Simulation summary

hexagonal BaSrZn<sub>2</sub>Ge<sub>2</sub> (space group P-6m2), neutral Ge self-interstitial, 24-atom cell, from the pure elements by SevenNet-l3i5 (machine-learned potential) -> energy of formation 1.01 eV
Al2PAs (space group R3m) by DFT-PBEsol -> a-axis length 3.945 Å, c-axis length 19.33 Å, D<sub>calc</sub> 3.057 g cm⁻³, nearest-neighbor distance averaged over all atoms 2.395 Å, minimum interatomic distance 2.373 Å
monoclinic WMo<sub>3</sub>S<sub>6</sub>Se<sub>2</sub> (space group Cm), Ta-for-Mo substitution (site 3 of 3), 1 in 6 by PBE+D3(BJ) -> theoretical widest gap in the density of states around E<sub>F</sub> 0.482 eV, theoretical gap between the highest occupied and lowest unoccupied levels 0.000 eV
Al3P2As (space group I-4m2) by PET-OMat-S (machine-learned potential) -> ΔE<sub>f</sub> -0.57 eV atom⁻¹
In6Se5S (space group Cm) by PBE+D3(BJ) -> m<sub>h</sub>* (harmonic average over directions) 0.140 mₑ
alpha-GeTe, neutral Te monovacancy, 32-atom cell, Te-rich by DFT-PBE (remark: doubtful: it includes the strain energy of another functional's geometry) -> energy of formation 2.24 eV
orthorhombic BN (space group Fmm2), 2D sheet, 1 layer by DFT (LDA) -> conduction band minimum below the vacuum level 1.56 eV [experiment: BN (cubic, F-43m): electron affinity = -0.3 eV]
orthorhombic Mg<sub>2</sub>CdSe<sub>2</sub>S (space group Cmc2<sub>1</sub>) by DFT (LDA) -> volume per atom 25.2 Å^3/atom